PBEsol+DMFT at 600 K predicts that InCrO3 [R-3] (double counting: following, kelvin: 600) has a minimum of the magnetic-ion character at the VBM and at the CBM (DMFT, 0 if gapless or if the gap is set by a wide band) of 69 %.
PBEsol+DMFT at 600 K predicts that La2FePdO6 [C2/m] (double counting: following, kelvin: 600) has a minimum of the magnetic-ion character at the VBM and at the CBM (DMFT, 0 if gapless or if the gap is set by a wide band) of 0.0 %.